α-cristobalite SiO2(101) with 4.9 single silanols per nm², band of the Si-O stretch of OH bonded to Si (mixed with the motion of the slab's own bonds; bend of OH bonded to Si; 2 modes per cell) at the reacting site before the step O-SiMe3* + MgCp2 → O-Mg(C5H5)* + Si(C5H5)Me3 (earlier: SiMe3(NMe2) binds at O-H and loses NMe2 as HNMe2), 1.6 nm² cell | rev-vdW-DF2 (remark: such values missed their lab check in r2SCAN+rVV10) | ω_harm (intensity-weighted mean): 948 cm⁻¹